Simulation summary

crystal; space group; system; functional; density of states N(E) averaged over approximately E_F ± 0.4 eV [states/eV per atom]
Ca₂RhPt₃Sn₄; P4̄m2, #115; neutral Sn-site vacancy (V_Sn) (site 1 of 3), 30-atom cell; DFT (r2SCAN); 0.497
ZrPS; C2/m, #12; neutral S-site vacancy (V_S), 30-atom cell; DFT (r2SCAN); 0.191
MgCu₆Si₂; P4/mmm, #123; -; rMS-RPBEl; 0.287
TaWSi; Pnma, #62; substitutional Nb on the Ta site (Nb_Ta), 1 in 8; DFT (LDA); 0.608
TiAgCuAl₉; P4mm, #99; substitutional Sn on the Al site (Sn_Al) (next to 8 Al, 2 Cu and 2 Ti), 1 in 36; HSE12s; 0.314
γ-Ag₉In₄; -; -; DFT-PBEsol; 0.216
Cu₄Al₃; R3̄, #148; -; rev-vdW-DF2; 0.197
RhCoZnAl; F4̄3m, #216; -; AM05; 0.666